DFT results

Formula & Symmetry & Method & Remark & ΔE_mix vs. I4̄m2 LaRuIrAs₂ and I4̄m2 LaRuIrP₂ [meV per atom] \\
\hline
ordered LaRuIrAs₀.₅P₁.₅ & C2, monoclinic & OFR2 & doubtful: it includes the strain energy of another functional's geometry & -1.952 \\